Computed values

1. tetragonal Ga₅PtCa in P4/mmm, tetragonal, gallium-site cadmium (12-fold site), 1 in 20: optB86b-vdW (remark: doubtful: it includes the strain energy of another functional's geometry) substitution energy 0.1 eV
2. trigonal Al₃FeTi₃Si₂ in P31m, trigonal, silicon-site nickel, 1 in 6: LDA (remark: doubtful: it includes the strain energy of another functional's geometry) substitution energy 0.0 eV
3. PdNb2Te6, Mo substituting for Nb in a sheet, 1 in 6: r2SCAN+SOC (remark: doubtful: it includes the strain energy of another functional's geometry) substitution energy 1.2 eV
4. monoclinic Au₂Pd₃Cr in P2/m, monoclinic, palladium-site cobalt (next to 6 Au, 2 Cr and 4 Pd), 1 in 12: LDA (remark: doubtful: it includes the strain energy of another functional's geometry) substitution energy 1.0 eV